Computed values

transition-state theory on r2SCAN+rVV10 (no better than guessing on published processes) predicts that the initial uptake of RuO4 after the inhibitor 1,2,4-triazole (100 Pa; a layer with a one-molecule gap in each cell wherever it stays) on bare TiN(100) vs. a-SiO2, σ(OH) = 4.1 nm⁻² (partial pressure of the precursor: 10 Pa) (remark: this method missed its lab check on sticking probabilities; first steps on ideal surfaces, not a film's selectivity; one patch of a glass that a learned potential made; the limits are for a further step that takes 1 s or no time; the slab has a lower form; this approach missed its lab check on selectivity; uptake on TiN(100) may be too high) has a lower limit of log10 of the uptake rate on TiN(100) over that on SiO2 at 150 °C of 11.3, a lower limit of log10 of the uptake rate on TiN(100) over that on SiO2 at 250 °C of 10.0, a lower limit of log10 of the uptake rate on TiN(100) over that on SiO2 at 350 °C of 9.1, a log10(r_TiN(100)/r_SiO2) upper bound (150 °C) of 23.4, a log10(r_TiN(100)/r_SiO2) upper bound (250 °C) of 22.0 and a log10(r_TiN(100)/r_SiO2) upper bound (350 °C) of 21.1.